First-principles data

Formula; Space group; System; Method; Remark; Result
reaction Si3H8* → SiH3SiH2SiH2* + H* on Si-terminated ZrSi2(021) (axes c < a < b); -; -; RPBE//rev-vdW-DF2; "a pose with a barely broken bond is lower; the reactant is unbound in this method, so this means little"; activation barrier from the adsorbed reactant 0.24 eV
the reaction BOC(CH3)(CHC(CH3)(O))* → acac* + B* on Cu(111); -; acac: acetylacetonate; r2SCAN+rVV10//rev-vdW-DF2; not checked against measurements; reaction energy (each species adsorbed separately) 1.46 eV
low-density amorphous structure of InGaZnO4 at 5.24 grams per cubic centimetre; -; "Zn atom (bonded to 4 O; 3.84 Å from the defect) at an O vacancy (charge +2; the missing O was bonded to 2 In and 1 Ga; nearest metals In at 2.4 Å, Ga at 2.5 Å, In at 2.6 Å, Ga at 3.2 Å and In at 3.4 Å)"; LAK on r2SCAN geometries; "such values missed their lab check; a learned potential made the glass"; quadrupole coupling C_Q of ⁶⁷Zn 24.7 MHz
gas-phase dissociative electron attachment e⁻ + MoCp2H → MoCpH + Cp⁻; -; -; PBE0-D3(BJ)//ωB97X-D3(BJ); "not checked against measurements; a ground state's spin is unsure"; thermochemical threshold energy at 0 K 3.16 eV
trisilylamine adsorbed on amorphous HfO2 with 6.7 OH per nm²; -; coverage 0.84 per nm², intact; r2SCAN+rVV10; one small patch, and a learned potential made the glass; "shortest bond from adsorbate H to surface Hf 2.44 Å; largest change in Si-N bond length on adsorption -0.011 Å"
amorphous SiO2 with 4.1 OH per nm²; -; "C atom (in a molecule with no bond to the surface; bonded to O and Mo; one of 6 alike) of intact adsorbed Mo(CO)6, coverage 0.69 per nm²"; PBEsol ΔSCF on r2SCAN+rVV10 geometries; "its lab check passed, but had no case like this; one small patch, and a learned potential made the glass; the surface is metastable, as it has a lower form"; core-level C 1s binding energy (from the vacuum level of the adsorbate-free surface, calibrated to one measured line) 292.74 eV
amorphous In-Zn mixed oxide with a molar In-to-Zn ratio of 2:1; -; In atom (bonded to 5 O at 2.10 to 2.18 Å), defect-free, melt-quenched sample 2; LAK on r2SCAN geometries; "such values missed their lab check, which had only other elements; a learned potential made the glass"; quadrupole coupling C_Q of ¹¹⁵In -107 MHz
monoclinic HfO2(010) between W(110) electrodes; -; model's 49 O atoms bonded to three Hf in the monoclinic HfO2(010) in a stack; PBEsol on r2SCAN geometries; "atoms' shifts narrowly missed their lab check; one small model of the interface; the shift's zero is unsure by a few tenths of an eV"; "mean initial-state O 1s binding-energy shift (relative to the mean line 3 to 5.5 Å from the metal in the monoclinic HfO2(010)) -0.25 eV; lowest initial-state O 1s binding-energy shift (relative to the mean line 3 to 5.5 Å from the metal in the monoclinic HfO2(010)) -0.67 eV; highest initial-state O 1s binding-energy shift (relative to the mean line 3 to 5.5 Å from the metal in the monoclinic HfO2(010)) 0.09 eV"
gaseous TiCpF2; -; name: (cyclopentadienyl)difluorotitanium; ωB97M-V//ωB97X-D3(BJ); -; "Ti 3d share of the orbital emptied by vertical ionization 82 %; Ti 4s share of the orbital emptied by vertical ionization 8 %; share of the orbital emptied by vertical ionization that lies outside the free atoms' occupied shells 5 %; root-mean-square radius of the orbital emptied by vertical ionization 1.1 Å"
amorphous In-Ga-Zn-O (In:Ga:Zn = 2:2:1); -; O atom (bonded to 3 In and 1 Ga at 1.84 to 2.40 Å), defect-free, melt-quenched sample 3; r2SCAN meta-GGA; "such values missed their lab check; a learned potential made the glass"; "quadrupole coupling C_Q of ¹⁷O 1.01 MHz; field-gradient asymmetry η 0.66"
H–Ge(100)(2×1) with one Ge–H bond per dimer atom; -; band of the bend of GeH bonded to three Ge (2 modes per cell) at the reacting site before the step Ge-H* + SiMe3(NMe2) → Ge-NMe2* + SiHMe3, 1.3 nm² supercell; rev-vdW-DF2; not checked against measurements; infrared intensity (per cell, field normal to the surface) 0.3 km/mol
the gas-phase dissociative ionization e⁻ + IrH2Cl2 → IrHCl2 + H⁺ + 2 e⁻; -; -; PBE0-D3(BJ)//ωB97X-D3(BJ); not checked against measurements; thermochemical threshold energy at 0 K 16.32 eV
gaseous BaMe; -; name: methylbarium; binary-encounter-Bethe (BEB) theory on Hartree-Fock orbitals with an ωB97M-V threshold; "not checked against measurements; too low, as an outer core shell is left out"; "electron-impact ionization rate coefficient (Maxwellian electrons, kT = 2 eV) 9e-15 m³/s; electron-impact ionization rate coefficient (Maxwellian electrons, kT = 3 eV) 2.5e-14 m³/s; electron-impact ionization rate coefficient (Maxwellian electrons, kT = 5 eV) 6.6e-14 m³/s; electron-impact ionization rate coefficient (Maxwellian electrons, kT = 10 eV) 1.6e-13 m³/s"
tetragonal YPd2Si2; I4/mmm, #139; r2SCAN lattice parameters and atomic positions; PBEsol + Boltzmann transport with a constant mean free path; the same calculation in r2SCAN missed its lab check; "apparent carrier density from the size of the mean Hall coefficient at 295 K 10.5 ×10²² cm⁻³; Hall mobility at 295 K per nm of mean free path 0.532 cm²/(V s)"
bare (110) face of molybdenum; -; "MoO2Cl2 adsorbed on a full inhibitor layer of ethanethiol (bound by EtSH → C2H5S* + ½ H2; 5.9 per nm²), 1.54 nm² surface unit cell"; optB88-vdW//r2SCAN+rVV10; "not checked against measurements; it binds more strongly between the inhibitors; the adsorbed precursor is ionized, so this holds only at about one per cell"; molecular adsorption energy (negative if bound) -1.24 eV
breakup of the free negative ion ZnCl(NiPr2)⁻ into Zn(NiPr2) and Cl⁻ fragments; -; -; ωB97M-V//ωB97X-D3(BJ); not checked against measurements; dissociation energy at 0 K 1.51 eV